Calculated properties

r2SCAN meta-GGA run on SrLaRu2O6 (space group #31) finished: magnetic moment at the Ru site = 0.88 μB